{"formula": "near-interface O vacancy in a-SiO₂/β-Ga₂O₃(2̄01)", "case": "3.1 Å from interface 2 in a-SiO₂, coordinated by 2 Si", "xc": "HSE06", "remark": "one site in one model; a metastable level; not converged with the cell's size; this method missed its lab check", "transition level above valence band of β-Ga2O3 (+1/0) [eV]": 1.66, "transition level below conduction band of β-Ga2O3 (+1/0) [eV]": 2.53, "transition level above valence band of amorphous SiO2 (+1/0) [eV]": 2.12, "transition level below conduction band of amorphous SiO2 (+1/0) [eV]": 5.35}
{"formula": "W on Ga's site with added H near the interface of amorphous Al2O3 on β-Ga2O3(-201)", "case": "interface 1, 0.3 Å deep in β-Ga₂O₃", "xc": "TASK", "remark": "one site in one model; the passivant doesn't stay bonded at the defect; not checked against measurements", "transition level above valence band of β-Ga2O3 (+4/+3) [eV]": 1.84, "transition level above valence band of β-Ga2O3 (+3/+1) [eV]": 2.46}